PBEsol on HSE06 geometries predicts that the (Al(In) + N(O)) complex in bixbyite In2O3 (space group #206) (charge +2, spin 1/2, on the In site with 6 O at a mean 2.19 Å, about C1 symmetry, nucleus: In with 6 O at 2.10 to 2.28 Å, 3.18 Å from the atom with the most spin) has a quadrupolar coupling constant CQ of ¹¹⁵In of 189 MHz and a N↑ − N↓ in the atom's Voronoi cell of 0.006 electrons.